DFT results

HSE06 gives substitutional C on the Mg site (C_Mg) in MgZnSe2 (No. 115) (alloy with ordered site occupancies) (remark: a charge may not be stable) a zero-phonon transition energy for hole capture by the q = 0 defect of 1.71 eV and a Franck-Condon shift d_FC for capture of a hole by a center of charge 0 of 1.75 eV.